First-principles data

α-Al2O3(1-102) covered by 4.1 terminal OH and 4.1 bridging OH groups per nm², etch step *Al + *OH + HF(g) + NH3(g) → *Al-F + H2O(g) + NH3(g) (HF turning OH into H2O, with NH3 as the proton's relay), cell area 1.22 nm² by r²SCAN+rVV10 (remark: the saddle covers only a later part of the step) → zero-point correction to the activation barrier (from the start of the path) -0.05 eV, zero-point vibrational energy (ZPVE) contribution to the transition state energy relative to isolated reactants 0.21 eV
(101) face of α-cristobalite (SiO2) bearing 4.9 single silanols (≡Si–OH) per square nanometre, reaction O-H* + Ti(C5Me5)(OMe)3 → O-Ti(C5Me5)(OMe)2* + MeOH (first ligand exchange), cell area 1.63 nm² by r²SCAN+rVV10 → ΔZPE (adsorbed reactants → transition state) -0.10 eV, ZPE contribution to the barrier height measured from the separated reactants -0.07 eV, ZPE(adsorbed pre-reaction complex) − ZPE(separated reactants) 0.03 eV, zero-point energy correction to the reaction energy (separated reactants to separated products) -0.02 eV
H/Si(001)-(2×1), H-covered everywhere but the reaction site, reaction Si4H10(g) → Si2H5* + Si2H5* (dissociative adsorption) at neighbouring atoms of two dimers in one row (bare Si and bare Si), 2.36 nm² supercell by r²SCAN+rVV10 → zero-point vibrational energy (ZPVE) correction to the barrier height, measured from the adsorbed state 0.00 eV, zero-point vibrational energy (ZPVE) correction to the TS energy, relative to the separated reactants -0.02 eV, ZPE shift of the initial-state adsorption energy (before reaction) -0.02 eV, zero-point energy correction to the reaction energy from the separated reactants to the product 0.03 eV
slab of Ge(111) whose top-layer atoms are each capped with one H, etch step (*Ge)SiH(OH)2 + HF(g) → *GeH + SiHF(OH)2(g) (HF breaking the last Si-Ge back bond), cell area 1.25 nm² by r²SCAN+rVV10 → ZPE correction to Ea (adsorbed state → TS) -0.12 eV, zero-point vibrational energy (ZPVE) contribution to the transition state energy relative to isolated reactants -0.02 eV, zero-point energy term in the adsorption energy of the pre-reaction complex 0.1 eV, zero-point energy correction to the reaction energy from separated reactants to separated products 0.01 eV